## orthorhombic SrPbZr₂O₆ (Pmm2), -0.8% biaxial strain in the (010) plane
MACE-MPA-0 (machine-learned potential) results
elastic strain energy: 1.496 meV/atom
average in-plane normal stress (+ tensile, − compressive): -2.032 GPa

## orthorhombic ZnSb (Pbca), +2% uniaxial strain along [100], other dimensions held
r2SCAN+rVV10 results
elastic strain energy: 2.932 meV/atom
uniaxial stress (+ tensile, − compressive): 1.903 GPa

## NiAs-type SnCu (P6₃/mmc), -1.5% uniaxial strain along [0001]
GGA-PBEsol results
remark: doubtful
elastic strain energy: 1.641 meV/atom

## SiGe (P-3m1), +1.2% biaxial strain in the (0001) plane
GFN1-xTB (tight binding) results
elastic strain energy: 3.326 meV/atom
average in-plane normal stress (+ tensile, − compressive): 1.887 GPa

## rhombohedral SnSi₁₁ (R3), +1.5% biaxial strain in the (0001) plane
GFN1-xTB (tight binding) results
elastic strain energy: 5.405 meV/atom
average in-plane normal stress (+ tensile, − compressive): 2.499 GPa

## CrGaO3 (R32), +2.25% biaxial strain in the (0001) plane, other dimensions held
PET-OMat-S (machine-learned potential) results
elastic strain energy: 14.60 meV/atom
average in-plane normal stress (+ tensile, − compressive): 9.749 GPa

## tetragonal ordered In₀.₅Ga₀.₂₅Al₀.₂₅Sb (P4̄m2), +1% uniaxial strain along [001]
r²SCAN results
elastic strain energy: 0.521 meV/atom
uniaxial stress (+ tensile, − compressive): 0.528 GPa

## Mo4Cr2CN5 (P3m1), -3.6% biaxial strain in the (0001) plane
SevenNet-0 (machine-learned potential) results
elastic strain energy: 39.05 meV/atom
average in-plane normal stress (+ tensile, − compressive): -20.98 GPa

## rhombohedral ordered Cd₀.₆Hg₀.₄Te (R3m), +2% biaxial strain in the (100) plane
MACE-MPA-0 (machine-learned potential) results
elastic strain energy: 5.644 meV/atom
average in-plane normal stress (+ tensile, − compressive): 1.220 GPa

## NbP (I41md), -0.75% biaxial strain in the (100) plane
PET-MAD-S 1.6 (machine-learned potential) results
elastic strain energy: 1.588 meV/atom
average in-plane normal stress (+ tensile, − compressive): -2.157 GPa

## monoclinic ordered Cd₀.₃₇₅Zn₀.₆₂₅S₀.₆₂₅Se₀.₃₇₅ (Cm), +1.6% uniaxial strain along [010]
SevenNet-0 (machine-learned potential) results
elastic strain energy: 1.028 meV/atom
uniaxial stress (+ tensile, − compressive): 0.869 GPa

## tetragonal Cu₂In₂SnSb (P4̄m2), +4.5% biaxial strain in the (001) plane, other dimensions held
SevenNet-0 (machine-learned potential) results
elastic strain energy: 29.19 meV/atom
average in-plane normal stress (+ tensile, − compressive): 4.051 GPa